Calculated properties

We ran ωB97M-V/SMD//B3LYP-D4 on the aqueous reaction Zr(OH)$_3$-OSi(OH)$_3$ + HF (Zr–O cleavage, Zr silicate cluster model) (extra explicit waters: 3, etchant: 1 M, path: new group binds to the metal first) (remark: this method missed its lab check; the metal has fewer neighbors than in many solids, so may react far more easily than its film; the metal may hold too few waters; ωB97M-V's barriers on metals are below measured ones; forms with a further bridge, which can be much lower, were left out) and found that its Gibbs free energy barrier at 25 °C (largest rise from the reactants or any preceding minimum) is 56.2 kJ mol⁻¹ and its base-10 logarithm of the per-bond Eyring rate in s⁻¹ at 25 °C and an etchant concentration of 1 mol L⁻¹ is 2.9.